Formula, Space group, Case, Functional, Remark, Result
zinc selenide ZnSe, -, "beryllium-for-zinc substitution, charge state q = 0", PBEsol (partly with r²SCAN force constants) + T-matrix, not checked against measurements; a lower structure may have been missed; this charge state may not be the stable one, "lowest resonant phonon-scattering frequency, sharp or broad, from the scattering phase shifts 3.0 THz"
cubic gallium aluminum phosphide GaAl₃P₄, P-43m, "germanium-for-phosphorus substitution, ordered phase of the alloy", DD-RSH-CAM, this method missed its lab check, (+1/0) donor level above the valence band 0.37 eV; (+1/0) donor level below the conduction band 2.09 eV; (0/-1) acceptor level above the valence band 0.84 eV; (0/-1) acceptor level below the conduction band 1.62 eV
α-cristobalite SiO₂(101) with a single-silanol surface concentration of 4.9 × 10¹⁴ cm⁻², -, "reaction O-SiI3* + NH3 → O-SiI2(NH2)* + HI (co-reactant's ligand exchange; following O-H* + SiI4 → O-SiI3* + HI; the grafted Si is bonded to one O of the surface), computational cell spanning 1.63 nm^2", rev-vdW-DF2//r²SCAN+rVV10, r2SCAN+rVV10 missed its lab check on barriers, "intrinsic activation energy (adsorbed state to transition state) 0.67 eV; energy of the transition state with respect to the infinitely separated reactants -0.04 eV; reverse barrier, transition-state energy minus that of an intermediate 0.59 eV; effective barrier with desorption included (largest climb from any state to a later one along the reaction path) 0.68 eV"
the reaction Ru(CH3)Cp(CO)2* → Ru(CH2)Cp(CO)2* + H* on Ru(0001) precovered with 6.3 CH3 per nm², -, 1.59 nm² cell, r²SCAN+rVV10//rev-vdW-DF2, "the same calculation in rev-vdW-DF2 missed its lab check on clean surfaces' barriers; the layer rearranges into a higher form than its reference, and a lower one may exist; the barrier may be too high, as the path starts above the reactants' lowest state; the search may have missed a lower arrangement of the layer", activation energy (E_a) relative to the adsorbed reactant state 0.70 eV
Ga-Zn-O in the amorphous phase (Ga:Zn at. ratio 1:5), -, "Zn atom (bonded to 4 O; 2.38 Å from the defect) at interstitial H (charge +1; as a hydroxyl; nearest metals Zn at 2.3 Å, Zn at 2.4 Å, Zn at 2.4 Å, Ga at 2.6 Å and Zn at 3.1 Å)", LAK on r²SCAN geometries, such values missed their lab check; a learned potential made the glass; includes a lasting rearrangement of the glass, C_Q (e²qQ/h) of ⁶⁷Zn 10.3 MHz
Co diffusion along the Σ11 (332)[1-10] symmetric tilt grain boundary in fcc Cu, -, -, RPBE, the same calculation in r2SCAN missed its lab check, Co–V pair migration energy along [1-10] (Cu sites) 0.71 eV; Co–V pair migration energy along [11-3] (Cu sites) 0.82 eV; activation energy for migration of the Co interstitial or interstitialcy along [1-10] 0.40 eV; activation energy for migration of the Co interstitial or interstitialcy along [11-3] 1.11 eV
short-circuited W(110)/HfO₂(001)/W(110) capacitor with a polar Pca2_1 film, -, "8 cation planes thick, bcc W strained to fit the film, abrupt single-domain model, polarization counted from cubic fluorite, with 1/2 O added and 1/2 H added for each outermost cation at its top interface, polarized away from the top interface", PBEsol on r²SCAN+rVV10 geometries, not checked against measurements, out-of-plane electric field E_z inside the film (negative if antiparallel to P) 1.8 MV/cm
amorphous InGaZnO_x (In/Ga/Zn molar ratio 1/3/6), -, "Zn atom (bonded to 4 O; 3.45 Å from the defect) at an O vacancy holding two H (charge 0; as two H on metals; the missing O was bonded to 3 In and 1 Zn; nearest metals Zn at 2.3 Å, In at 2.3 Å, In at 2.4 Å, In at 2.5 Å and In at 3.0 Å)", HSE06 on r²SCAN geometries, "such values missed their lab check; a learned potential made the glass; the sign means little, as η is near 1", C_Q (e²qQ/h) of ⁶⁷Zn -19.9 MHz
ceria (CeO₂), -, boron-for-cerium substitution, r²SCAN, -, "r_min(B–O), charge state q = +1 1.36 angstrom; magnitude of the B displacement from its lattice site for defect charge +1 1.25 angstrom"
interstitial C near the interface of nitrided SiO2 on the polar faces of 4H-SiC, -, "2.2 Å into the amorphous SiO2 from interface 2, the C face, (000-1), of 4H-SiC against nitrided SiO2, bonded to 1 O + 1 Si at charge +2, bonded to 1 O + 2 Si at charge -2", HSE, one site in one model; includes a wider rearrangement of the stack; not converged with the cell's size; this method missed its lab check, "+2/0 trap level above the valence band edge of 4H-SiC 0.99 eV; ε(+2/0) relative to the conduction band minimum of 4H-SiC, measured downward 2.15 eV; thermodynamic transition level ε(+2/0) relative to the valence band maximum of amorphous SiO₂ 3.27 eV; trap level (+2/0) below E_C of a-SiO₂ 4.20 eV"
Ge4Se3S, P-1, "Sb on Se's site, an ordered alloy, on the 2i site with 3 Ge neighbours at a mean 2.57 Å, in the growth that favours it most, with chemical potentials relative to the elements of 0 eV for Sb and -0.48 eV for Se", r²SCAN+rVV10 with HSE06 band edges, not checked against measurements, "defect formation energy ΔH_D,q (q = 0, E_F = E_V) 1.36 eV; defect formation energy ΔH_D,q (q = -1, E_F = E_V) 1.57 eV; formation energy (E_F = E_g/2) 0.85 eV"
otherwise clean (10-10)-oriented InN surface, -, "reaction C2H5* + H* → C2H6(g) (recombinative desorption) at two top atoms that face each other across a trough (In-C2H5 and N-H), 1.61 nm² simulation cell", HSE06-D3(BJ)//r²SCAN+rVV10, not checked against measurements, "energy of reaction to the separated products 1.29 eV; reaction energy to the adsorbed products, before desorption 0.86 eV; E_des of the gaseous product 0.43 eV"